First-principles data

With HSE06 hybrid DFT, we obtain for interstitial O in amorphous InGaZnO4 of low density (5.53 g/cm³) (at a site where it rests at charge 0 as a peroxide ion, with O bonded to Zn at 2.05 Å, Zn at 2.05 Å, Zn at 2.35 Å, and O bonded to Zn at 2.14 Å, In at 2.20 Å, In at 2.26 Å) (remark: a learned potential made the glass; not checked against measurements, and a related check on crystals missed; a single hole may be bound too weakly; one site in one model) a transition level below conduction band (0/-1) of 0.79 eV, a transition level below conduction band (-1/-2) of 1.20 eV, a transition level above valence band (0/-1) of 1.77 eV and a transition level above valence band (-1/-2) of 1.36 eV.